Within GGA-PBEsol, AlNbO4 (I-4m2) is found to have a C13 of 129.1 GPa, a C33 of 222.8 GPa, a C44 of 51.04 GPa, a Poisson's ratio from the Hill-averaged bulk and shear moduli of 0.339, a vL (polycrystal) of 7.834 km/s and an aggregate shear-wave velocity VS of 3.864 km/s.

CuIn3 (R-3m) was studied in GGA-PBE, where its calculated energy band gap equals 0.00 eV.